DFT results

one Pd atom on free-standing monolayer 1H-TaS2 with one Ta vacancy by r2SCAN+rVV10 on rev-vdW-DF2 geometries (remark: not checked against measurements; a trap on the path costs more to leave; leaving the opening costs more; noisy, as this method makes the sheet falsely magnetic) => permeation barrier across the sheet, referenced to the landing site 0.18 eV
polar orthorhombic (Pca21) HfO2 with Nb on 12.5% of the cation sites and N on 6.25% of the anion sites, stress-free, one quasi-random Hf28Nb4O60N4 cell by hybrid DFT (HSE06) (remark: not checked against measurements) => mean electronic dielectric constant 4.81
gas-phase reaction SiI3OCH(CH3)2 → CH3CHCH2 + SiI3OH by ωB97M-V//PBE0-D3(BJ) (remark: not checked against measurements) => reaction enthalpy Δ_rH at T = 298 K 73.0 kJ/mol
rupture of the In–O bond of In(OH)2(H2O)-OIn(OH)2(H2O) (a molecular model of In2O3) on attack by acetic acid in water, 3 extra explicit H2O, [etchant] = 1 M, incoming ligand coordinates to the metal first by ωB97M-V/C-PCM//B3LYP-D4 (remark: this method missed its lab check; the change with temperature is unreliable; the metal has fewer neighbors than in many solids, so may react far more easily than its film; the metal may hold too few waters; ωB97M-V's barriers on metals are below measured ones; forms with a further bridge, which can be much lower, were left out) => log10 of the per-bond transition state theory rate in s⁻¹ at 80 °C in 1 M etchant 6.3
hexagonal GaN (P63mc) with Se substituting for 2.78% of the N atoms (1.2×10²¹ cm⁻³), neutral dopants in a periodic supercell, undoped r2SCAN lattice parameters, without SOC by DFT (r2SCAN) (remark: not checked against measurements) => height of the Fermi level above the conduction band bottom in the undoped crystal with the same free-electron density and a uniform neutralising background 1.343 eV
180° domain wall on the (010) plane of Pca2_1 HfO2, tetragonal mode keeps its sign, polar-layer registry maintained, lattice strain of 0% in a and -1.5% in b, normal to the polar direction by r2SCAN+rVV10 (remark: not checked against measurements) => domain wall energy density 465 mJ/m², E_m of the whole wall for one step, with O retained in its cation tetrahedron 86.3 mJ/m², threshold field E_th for barrierless rigid DW displacement at 0 K, O ions remaining in their cation tetrahedra 4.9 MV/cm, change of P across the DW, with O remaining inside its cation tetrahedron 113.0 μC/cm2, expansion perpendicular to the domain wall 10 pm
amorphous SiO2 surface with an OH density of 4.1 nm⁻², reaction O-H* + Ru(EtCp)2 → O-Ru(EtCp)* + EtCpH (Ru(EtCp)2 = bis(ethylcyclopentadienyl)ruthenium) at a full inhibitor layer of 1,3-diisopropylimidazol-2-ylidene (bound by IiPr + H* → C9H17N2*; 0.7 per nm²), cell footprint 1.45 nm² by r2SCAN+rVV10 (remark: not checked against measurements; one patch of a glass that a learned potential made; the slab has a lower form) => E_TS relative to the separated reactants 0.97 eV, activation energy from the adsorbed state 1.88 eV, E(adsorbed products) − E(separated reactants) 0.19 eV, energy of the separated products relative to the separated reactants 2.09 eV
Ni_6/CH3–Si(111) (one CH3 on each top-layer Si atom), unreacted with the surface by r2SCAN+rVV10 (remark: this method missed its lab check; may include a change of the surface itself; an atom lies within the surface; a larger cell may hold a lower, longer shape; rests on an intact structure that is metastable against reacting with the surface; the flat form isn't level) => energy of the heaped or upright form less the flat-lying form 0.30 eV
initially bare Cu(100), after adsorbing 3.9 I per nm², removal of one surface atom as CuI2(g), 1.01 nm² cell by r2SCAN+rVV10 (remark: not checked against measurements; an upper bound) => minimum removal energy over the sites sampled, any ligands coming from the surface 5.86 eV
InGaZnO4 (amorphous, low density, 4.75 g/cm³), In atom (neighbours O at 2.05, 2.12, 2.16 and 2.24 Å; nearest metal Ga at 2.98 Å; 1.83 Å from the defect) with the most spin in its sphere at an O vacancy (charge +1; the missing O was bonded to 3 In; nearest metals In at 1.8 Å, In at 2.0 Å, In at 2.2 Å, Zn at 3.2 Å and Zn at 3.4 Å) by HSE06 on r2SCAN geometries (remark: a learned potential made the glass; this form is never the stable one in HSE06) => integrated s spin density within the atom's PAW sphere 0.090 electrons, p-orbital spin population in the atom's PAW sphere 0.077 electrons, d spin density integrated over the atom's PAW sphere 0.007 electrons
SiHOCH(CH3)2 adsorbate on the silicon-terminated (111) face of TiSi2 in the C54 structure by rev-vdW-DF2 (remark: this method missed its lab check) => ΔE_form (ref. CH4(g), H2O(g), SiH4(g), H2(g)) 0.67 eV
amorphous InZnO_x (In/Zn = 1/3), Zn atom (bonded to 4 O at 1.92 to 2.10 Å), pristine structure from quench run 1 by r2SCAN with semicore states (remark: such values missed their lab check; a learned potential made the glass) => ⁶⁷Zn NQCC (C_Q) 37.5 MHz
reaction Mo(Cp)* + O* → Mo* + cyclo[CH(O)CHCHCHCH]* on Mo(321) by rev-vdW-DF2 (remark: this method missed its lab check; only an estimate, as no saddle converged) => energy barrier measured from the isolated adsorbed reactants 2.42 eV
an antiparallel bilayer of PtS2 in AbC AcB stacking, at +2% biaxial strain, sites lettered from the bottom, anions in capitals by rev-vdW-DF2 with spin-orbit coupling (remark: not checked against measurements) => vacuum-aligned VBM (upper-side vacuum as zero, at 0.25 of the Γ-to-K path) -5.937 eV, fraction of the VBM probability density in layer 1 from the bottom 56 %, fraction of the VBM probability density in layer 2 from the bottom 44 %, conduction band edge position E_c relative to the upper vacuum level, at 0.50 of the way from the zone center to M -4.999 eV, projected weight of the lowest-energy conduction band state on layer 1 from the bottom 37 %, projected weight of the lowest-energy conduction band state on layer 2 from the bottom 63 %
rutile phase of TiO2, (001) film, -0.5% biaxial strain, space group P42/mnm, ideal rutile axes with a ≤ b by PBEsol on r2SCAN+rVV10 geometries (remark: not checked against measurements) => average titanium Born charge along a 6.35 e, mean Born charge of titanium in the b direction 6.35 e, avg. Ti Born effective charge (BEC, cc component) 7.62 e, average oxygen Born charge along a -3.17 e, mean Born charge of oxygen in the b direction -3.17 e, avg. O Born effective charge (BEC, cc component) -3.81 e
oxidative addition RhCl(CO)2(g) + Si2H6(g) → Rh(SiH3)2Cl(CO)2(g) by r2SCAN-D4//ωB97X-D3(BJ) (remark: the same calculation in ωB97M-V missed its lab check on activation energies) => enthalpic barrier at 298 K from infinitely separated reactants along the singlet reaction path -80.1 kJ/mol
fluorinated silica glass (SiOF) at 7 at.% F (simulated as Si36F8O68), one N2 molecule, at one supercell's bottleneck, ringed by 8 Si and 8 O atoms and centred 2.42 Å from the nearest atom of the empty host, with a closest N–O contact of 2.73 Å by r2SCAN on r2SCAN+rVV10 geometries (remark: not checked against measurements; the glass is a bond-switching model) => energy barrier for permeation from the gas phase to the highest saddle point on the most favourable path through the glass 0.54 eV, activation energy for diffusion, from the most stable site to the top of the easiest path through the glass 0.61 eV
hydroxylated monoclinic ZrO2(-111) with 4.5 bridging OH nm⁻², reaction O-H* + HfCl4 → O-HfCl3* + HCl at a full inhibitor layer of acetylacetone (enol) (bound by Hacac + OH* → C5H7O2* + H2O; 3.0 per nm²), less one molecule per cell,, cell footprint 1.33 nm² by r2SCAN+rVV10 (remark: not checked against measurements; a lower path may exist; the reference layer relaxed to a lower form; the top may be a constrained point on the way into the layer) => E_TS relative to the separated reactants -1.15 eV, transition-state energy difference between the inhibited and uninhibited surfaces (inhibited − uninhibited, each at its best site) 1.21 eV
Σ39 (752)[-111] symmetric tilt grain boundary in bcc W by DFT (r2SCAN) (remark: not checked against measurements) => work of separation per unit area 4.85 J/m²
Ti5Si3 (space group P63/mcm), Si on Ti's site paired with one Ti vacancy by r2SCAN + transition-state theory with r2SCAN vibrations (remark: this method missed its lab check on diffusion in compounds; a lower path may exist; uses lower magnetic states in which it wasn't relaxed) => log10(D_defect,c / cm² s⁻¹) at 300 °C -18.5
a-InGaZnO (In:Ga:Zn = 2:1:1) with one O atom replaced by Cl, O site originally coordinated by three In at 2.02, 2.06 and 2.12 Å, Fermi level at the CBM, relative to ½Cl2 and ½O2 by DD-PBE0 (remark: a learned potential made the glass; not checked against measurements; one site in one model) => formation energy in charge state +1 2.18 eV
the gas-phase dissociative ionization e⁻ + RuS3 → RuS2⁺ (rearranged) + S + 2 e⁻ by PBE0-D3(BJ)//ωB97X-D3(BJ) (remark: not checked against measurements; the double hybrid and the other functionals disagree) => thermochemical onset at 0 K 11.52 eV
gas-phase ligand-exchange reaction Ni(CH2CHCH2)2 + Si2H6 → NiH(CH2CHCH2) + CH2CHCH2SiH2SiH3 by PBE0-D3(BJ)//ωB97X-D3(BJ) (remark: not checked against measurements) => enthalpy change of the reaction at 298 K 141.0 kJ/mol
O solute at the (10-12)[1-210] symmetrical tilt grain boundary in hcp Ti, solute concentration at the boundary of 1 atom/0.81 nm² by DFT (r2SCAN) (remark: only its sign was checked against measurements; the host has moments that may be an artifact) => solute-induced change in the work of separation per solute atom in the Rice-Wang model, lowest-energy site on either fracture surface (negative = embrittling) 0.04 eV, ΔW_sep per unit area with the solute on its preferred fracture surface, at the most stable site 0.01 J/m²